r2SCAN gives the (010) surface of Zr2TiGeO8 (space group Cmmm) (10.0 Å film) a VBM depth below vacuum of 7.02 eV.